Simulation summary

r2SCAN+rVV10 predicts that MnFeSe2 [P-4m2] has a volume of 22.0 A^3/atom.

DFT (r2SCAN) gives Ag3Zn2F7 [I4/mmm] an incompressibility of 86 GPa.